Computed values

Compound	Case	Method	Remark	Ionic polarization P_ion (nominal charges) [μC/cm²]
anatase cell of 24 TiO₂ units in which yttrium replaces 2 of the titanium atoms and 1 oxygen atom is missing	stress-free Pm cell, most stable ordering found, in the frame of the ideal anatase cell with a ≤ b	DFT (PBEsol)	not checked against measurements; the cell is polar, so this may be a frozen ferroelectric's response; includes local shifts around the defects	2.0
perovskite superlattice with SrTiO₃ and CaTiO₃ layered parallel to the (001) plane	1/3 layers, relaxed at zero stress, Pmc2₁, referred to pseudocubic axes, a ≤ b	DFT-LDA	not checked against measurements; the cell is polar, so this may be a frozen ferroelectric's response; omits the quantum motion that keeps real SrTiO3 non-polar	2.9
perovskite CaTiO₃ supercell of 8 formula units with 2 Ti replaced by Er and 1 O removed	lowest-energy configuration found, zero stress, space group P1, pseudocubic axes with a ≤ b ≤ c	r²SCAN+rVV10	not checked against measurements; the cell is polar, so this may be a frozen ferroelectric's response; includes local shifts around the defects	19.6